{"formula": "Cs3RbNa4Se2Te2", "sg": "I4mm", "xc": "PBEsol", "mean electron mass [m_e]": 0.23}
{"formula": "ordered In0.5Ga0.5Se", "sg": "P2_1/m", "xc": "r2SCAN+SOC", "mean electron mass [m_e]": 0.37}
{"formula": "CaY2SnO6", "sg": "R3", "xc": "optB86b-vdW", "mean electron mass [m_e]": 0.48}
{"formula": "SrTaNO2", "sg": "I4cm", "xc": "r2SCAN", "mean electron mass [m_e]": 0.56}
{"formula": "CdZn2SeTe2", "sg": "P3m1", "xc": "TM", "mean electron mass [m_e]": 0.10}
{"formula": "ScGa2AlN4", "sg": "Pmm2", "xc": "PBEsol", "mean electron mass [m_e]": 0.29}
{"formula": "Ba2AsTaO6", "sg": "Fm-3m", "xc": "r2SCAN", "mean electron mass [m_e]": 0.69}
{"formula": "LuGaAl2O6", "sg": "R3m", "xc": "AM05", "mean electron mass [m_e]": 0.37}
{"formula": "Al2GeS", "sg": "I-42d", "xc": "PBEsol", "mean electron mass [m_e]": 0.31}
{"formula": "YHCl2", "sg": "P6_3/mmc", "xc": "LDA+U+SOC", "mean electron mass [m_e]": 0.76}
{"formula": "SbPO4", "sg": "Cmcm", "xc": "PBEsol", "mean electron mass [m_e]": 0.68}
{"formula": "Ba2AgP", "sg": "R3m", "xc": "PBEsol", "mean electron mass [m_e]": 0.39}
{"formula": "CdGa4P4Se", "sg": "R3m", "xc": "PBEsol", "mean electron mass [m_e]": 0.10}
{"formula": "BeAg2I4", "sg": "I-42m", "xc": "LDA", "mean electron mass [m_e]": 0.23}
{"formula": "HgMg2S2Te", "sg": "P3m1", "xc": "HSE06", "mean electron mass [m_e]": 0.12}
{"formula": "Mg2ZnCdHf2O8", "sg": "Imm2", "xc": "r2SCAN+D3(BJ)-ATM", "mean electron mass [m_e]": 0.36}
{"formula": "Cs2TlInO4", "sg": "P2/m", "xc": "TASK", "mean electron mass [m_e]": 0.38}
{"formula": "ZrPd2O6", "sg": "P-31m", "xc": "r2SCAN", "remark": "doubtful", "mean electron mass [m_e]": 0.85}
{"formula": "MgCd2HgS4", "sg": "I-42m", "xc": "r2SCAN", "mean electron mass [m_e]": 0.18}
{"formula": "ordered Ba0.25Sr0.75S", "sg": "P4/mmm", "xc": "GLLB-SC", "mean electron mass [m_e]": 0.48}
{"formula": "K4SnPbSe2Te2", "sg": "Pm", "xc": "PBEsol", "mean electron mass [m_e]": 0.35}
{"formula": "Ti2Ge3C5", "sg": "R3m", "xc": "r2SCAN", "remark": "doubtful", "mean electron mass [m_e]": 1.26}
{"formula": "Mg2PbSnSe4", "sg": "Pmm2", "xc": "r2SCAN+rVV10", "mean electron mass [m_e]": 0.21}
{"formula": "Ga2AlB2P5", "sg": "R3m", "xc": "HISS", "mean electron mass [m_e]": 0.35}